Simulation summary

| Crystal | System | Method | Remark | Result |
|---|---|---|---|---|
| SiI3OH* on Si-terminated t-MoSi2(112) | - | rev-vdW-DF2 | - | d(I_ads–Si_surf), shortest 3.02 Å; intra-adsorbate O–H bond length 0.99 Å; intra-adsorbate O–Si bond length 1.63 Å; d_max(Si-I) within the adsorbate 2.52 Å |
| atomic I adsorbed on Si-terminated C54-TiSi2(111) precovered with 8.8 Br per nm² | 1.36 nm² cell | rev-vdW-DF2 | the surface itself rearranges; the layer has a lower arrangement that the search missed; the search may have missed a lower arrangement of the layer; may include a further rebuilding of the surface; the layer is metastable | d(I_ads–Si_surf), shortest 2.52 Å |
| atomic I adsorbed on Ni/Si-terminated NiSi(010) (axes b < a < c) | - | rev-vdW-DF2 | - | d(I_ads–Si_surf), shortest 2.70 Å; d(I_ads–Ni_surf), shortest 2.78 Å |
| SiH2I2 adsorbate on an unpassivated Si0.5Ge0.5(100) substrate, p(2×2) buckled-dimer reconstruction | coverage 0.82 per nm², intact | r2SCAN+rVV10 | one random arrangement of the alloy; at best metastable, as a reacted form is lower in r2SCAN+rVV10 | length of the shortest adsorbate-to-surface I-Si bond 2.84 Å; largest I-Si bond length change upon adsorption 0.074 Å; largest Si-H bond length change upon adsorption -0.004 Å |